r2SCAN+rVV10 run on defect-free freestanding 1H-WSe2 monolayer with one Si atom on it, at the top of the permeation barrier (remark: bonds of the sheet break open; new bonds form within the sheet) finished: wavenumber of the guest's highest vibration in the harmonic approximation (sheet immobilised) = 546 cm⁻¹, 2nd highest harmonic wavenumber of the guest with the sheet frozen = 308 cm⁻¹, 3rd highest guest harmonic frequency in the rigid-membrane approximation = 254 cm⁻¹
r2SCAN+rVV10 run on one Br atom on free-standing graphene with a four-atom hole (one C and its three neighbours), at the top of the permeation barrier (remark: bonds of the sheet break open; within the noise) finished: harmonic wavenumber of the guest with the sheet held still, 3rd highest mode, negative if imaginary = -34 cm⁻¹